First-principles data

compound & space group & method & enthalpy of formation [eV per atom] \\
\hline
intermetallic Mg₄Ag₃Au & Im-3m, cubic & PBE & -0.4 \\